interstitial Ir in amorphous Si4O5N2, defect charge +2, energetically preferred site of each cell, arithmetic mean over cells by DFT-r2SCAN (remark: this method missed its lab check; a learned potential made the glass) -> first-neighbour distance of the Ir atom 1.95 Å